crystal & system & functional & remark & result \\
\hline
clean Mo(110) & reaction Mo(PhEt)2 → C16H19Mo* + H* (by C-H scission; Mo(PhEt)2 = bis(ethylbenzene)molybdenum) at a full inhibitor layer of (dimethylamino)trimethylsilane (bound by SiMe3(NMe2) → SiC5H14N* + ½ H2; 2.0 per nm²), at a gas pressure of 10 Pa, in a 1.54 nm² simulation cell & transition-state theory on optB88-vdW//r2SCAN+rVV10 & not checked against measurements; a structure isn't fully relaxed; an unconfirmed saddle; assumes that the H is carried off; with estimated vibrations & log10 of the net rate per site in s⁻¹, ignoring competing reactions (150 °C) -5.7; log10 of the net rate per site in s⁻¹, ignoring competing reactions (250 °C) -5.0; log10 of the net rate per site in s⁻¹, ignoring competing reactions (350 °C) -4.5 \\
amorphous SiO2 surface bearing 4.1 OH groups per nm² & reaction [C2H3O2]* + Ru(EtCp)(dmpd) → dmpd* + [C2H3O2]Ru(EtCp) (Ru(EtCp)(dmpd) = (2,4-dimethylpentadienyl)(ethylcyclopentadienyl)ruthenium) at a full inhibitor layer of acetic acid (bound by AcOH + OH* → C2H3O2* + H2O; 3.4 per nm²), less one molecule per cell,, at a gas pressure of 10 Pa, in a 1.45 nm² simulation cell & transition-state theory on HSE06-D3(BJ)//r2SCAN+rVV10 & not checked against measurements; a higher saddle may lie on the way; from a constrained structure, not a true saddle; one patch of a glass that a learned potential made; the slab has a lower form; with estimated vibrations & log10 of the net rate per site in s⁻¹, ignoring competing reactions (150 °C) -45.9; log10 of the net rate per site in s⁻¹, ignoring competing reactions (250 °C) -37.4; log10 of the net rate per site in s⁻¹, ignoring competing reactions (350 °C) -31.6 \\
amorphous Si3N4 with 4.3 NH2 and 4.3 NH per nm² & reaction [C2H3O2]* + Hf(NO3)4 → NO3* + [C2H3O2]Hf(NO3)3 at a full inhibitor layer of acetic acid (bound by AcOH + NH2* → C2H3O2* + NH3; 4.3 per nm²), less one molecule per cell,, 1.16 nm² cell, gas at 10 Pa & transition-state theory on optB88-vdW//r2SCAN+rVV10 & not checked against measurements; from a constrained structure, not a true saddle; its edge-sharing tetrahedra may be unusually reactive; one patch of a glass that a learned potential made; the slab has a lower form; with estimated vibrations & log10 of the net rate per site in s⁻¹, ignoring competing reactions (150 °C) -12.5; log10 of the net rate per site in s⁻¹, ignoring competing reactions (250 °C) -9.7; log10 of the net rate per site in s⁻¹, ignoring competing reactions (350 °C) -8.7 \\
amorphous Al2O3 surface bearing 7.2 OH groups per nm² & reaction O-H* + BuCCH → O-(BuCCH·H)* (BuCCH = 1-hexyne), at a gas pressure of 10 Pa, in a 1.11 nm² simulation cell & transition-state theory on rev-vdW-DF2//r2SCAN+rVV10 & this method missed its lab check on sticking probabilities; includes a surface proton's move; one patch of a glass that a learned potential made; other bonds change too; the product can fall back, so it assumes a further step that takes 1 s; the slab has a lower form & log10 of the net rate per site in s⁻¹, ignoring competing reactions (150 °C) -9.0; log10 of the net rate per site in s⁻¹, ignoring competing reactions (250 °C) -9.5; log10 of the net rate per site in s⁻¹, ignoring competing reactions (350 °C) -10.4; log10 of the net rate per site in s⁻¹, ignoring competing reactions (450 °C) -11.0 \\
amorphous HfO2 surface bearing 6.7 OH groups per nm² & reaction O-H* + Hf(NMe2)4 → O-Hf(NMe2)3* + HNMe2 (Hf(NMe2)4 = tetrakis(dimethylamido)hafnium) at a full inhibitor layer of methanethiol (bound by MeSH + OH* → CH3S* + H2O; 3.3 per nm²), less one molecule per cell,, at a gas pressure of 10 Pa, in a 1.19 nm² simulation cell & transition-state theory on r2SCAN+rVV10 & not checked against measurements; one patch of a glass that a learned potential made; with estimated vibrations & log10 of the net rate per site in s⁻¹, ignoring competing reactions (150 °C) 4.1; log10 of the net rate per site in s⁻¹, ignoring competing reactions (250 °C) 4.1; log10 of the net rate per site in s⁻¹, ignoring competing reactions (350 °C) 4.0 \\
clean Ru(0001) & reaction HfCpCl3 → Hf(C5H5)Cl2* + Cl* (HfCpCl3 = trichloro(cyclopentadienyl)hafnium) at a full inhibitor layer of bis(dimethylamino)dimethylsilane (bound by SiMe2(NMe2)2 → SiC6H17N2* + ½ H2; 1.9 per nm²), at a gas pressure of 10 Pa, in a 1.57 nm² simulation cell & transition-state theory on rev-vdW-DF2//r2SCAN+rVV10 & not checked against measurements; from a constrained structure, not a true saddle; the inhibitors move aside, over an unknown barrier; the top may be a constrained point on the way into the layer; with estimated vibrations & log10 of the net rate per site in s⁻¹, ignoring competing reactions (150 °C) -10.7; log10 of the net rate per site in s⁻¹, ignoring competing reactions (250 °C) -9.0; log10 of the net rate per site in s⁻¹, ignoring competing reactions (350 °C) -8.1 \\
clean W(110) & reaction Mo(CO)6 → Mo(CO)5* + CO* at a full inhibitor layer of bis(dimethylamino)dimethylsilane (bound by SiMe2(NMe2)2 → SiC4H12N* + C2H6N*; 1.3 per nm²), at a gas pressure of 10 Pa, in a 1.48 nm² simulation cell & transition-state theory on r2SCAN+rVV10 & not checked against measurements; from a constrained structure, not a true saddle; other bonds change too; the inhibitors move aside, over an unknown barrier; the rate leaves out the wait in a deeper state, so may be far too fast; the top may be a constrained point on the way into the layer; with estimated vibrations & log10 of the net rate per site in s⁻¹, ignoring competing reactions (150 °C) 1.2; log10 of the net rate per site in s⁻¹, ignoring competing reactions (250 °C) 0.5; log10 of the net rate per site in s⁻¹, ignoring competing reactions (350 °C) 0.1 \\
clean Cu(111) & reaction [C5H7O2]* + Ta(NMe2)5 → NMe2* + [C5H7O2]Ta(NMe2)4* (Ta(NMe2)5 = pentakis(dimethylamido)tantalum) at a full inhibitor layer of acetylacetone (enol) (bound by Hacac → C5H7O2* + ½ H2; 2.7 per nm²), at a gas pressure of 10 Pa, in a 1.48 nm² simulation cell & transition-state theory on r2SCAN+rVV10 & not checked against measurements; a product has no bond to the surface, and might desorb; from a constrained structure, not a true saddle; with estimated vibrations & log10 of the net rate per site in s⁻¹, ignoring competing reactions (150 °C) -11.9; log10 of the net rate per site in s⁻¹, ignoring competing reactions (250 °C) -9.9; log10 of the net rate per site in s⁻¹, ignoring competing reactions (350 °C) -8.6 \\
a-MoO3 with 4.1 OH/nm² (Mo native oxide model) & reaction O-H* + HfCp(OMe)3 → O-Hf(OMe)3* + CpH (HfCp(OMe)3 = (cyclopentadienyl)trimethoxohafnium), at a gas pressure of 10 Pa, in a 1.46 nm² simulation cell & transition-state theory on optB88-vdW//r2SCAN+rVV10 & r2SCAN+rVV10 missed its lab check on sticking probabilities; includes a rearrangement of the surface; one patch of a glass that a learned potential made; with estimated vibrations & log10 of the net rate per site in s⁻¹, ignoring competing reactions (150 °C) 3.7; log10 of the net rate per site in s⁻¹, ignoring competing reactions (250 °C) 4.1; log10 of the net rate per site in s⁻¹, ignoring competing reactions (350 °C) 4.0; log10 of the net rate per site in s⁻¹, ignoring competing reactions (450 °C) 3.3 \\
TiN(111), with a full layer of NH in the places of the next N & reaction N-H* + MoCl5 → N-MoCl4* + HCl, 0.93 nm² cell, gas at 10 Pa & transition-state theory on rev-vdW-DF2//r2SCAN+rVV10 & this method missed its lab check on sticking probabilities; a lower path may exist; crowded by its periodic images; the adsorbed molecule is an ion & log10 of the net rate per site in s⁻¹, ignoring competing reactions (150 °C) -5.6; log10 of the net rate per site in s⁻¹, ignoring competing reactions (250 °C) -2.3; log10 of the net rate per site in s⁻¹, ignoring competing reactions (350 °C) 0.0; log10 of the net rate per site in s⁻¹, ignoring competing reactions (450 °C) 1.1 \\